DFT results

CaMg2Ti2O7 in Imm2, Na substituting for Ca, 1 in 4 / r²SCAN / lattice constant a 3.929 Å / lattice constant b 16.50 Å / lattice constant c 4.055 Å / mean distance from the doped site to its 8 nearest neighbours 2.692 Å / change in volume per atom -0.490 %
monoclinic In$_{4}$Al$_{2}$N$_{5}$As in Cm / r²SCAN / lattice constant a 13.39 Å / lattice constant b 3.422 Å / lattice constant c 8.352 Å
wurtzite-derived BeSiN$_{2}$, Se$_\text{Be}$ defect, 25% Se / HSE06 / lattice constant a 5.120 Å / lattice constant b 5.972 Å / lattice constant c 4.868 Å / mean distance from the doped site to its 4 nearest neighbours 2.213 Å / change in volume per atom 12.29 %
BaFeO3 in Pm-3m, Rb substituting for Ba, 1 in 7 / PBEsol / lattice constant a 3.876 Å / mean distance from the doped site to its 12 nearest neighbours 2.774 Å / change in volume per atom -0.748 %
tetragonal CoFe in P4mm, Cu$_\text{Co}$ defect (site 3 of 4), 1 in 16 / PBEsol / lattice constant a 2.798 Å / lattice constant c 11.24 Å / mean distance from the doped site to its 8 nearest neighbours 2.445 Å / change in volume per atom 0.235 %
rhombohedral Sc$_{2}$Pd$_{3}$Sn$_{2}$ in R3m / r²SCAN / lattice constant a 4.567 Å / lattice constant c 22.30 Å
Hf4PtPd in P4/mmm, Zn substituting for Pt, 1 in 4 / r²SCAN / lattice constant a 3.264 Å / lattice constant c 10.87 Å / mean distance from the doped site to its 8 nearest neighbours 2.875 Å / change in volume per atom 0.254 %
MnFeCo3Ni3 in Pmmm, Li substituting for Mn, 1 in 4 / r²SCAN / lattice constant a 3.526 Å / lattice constant b 3.612 Å / lattice constant c 6.978 Å / mean distance from the doped site to its 12 nearest neighbours 2.506 Å / change in volume per atom -0.718 %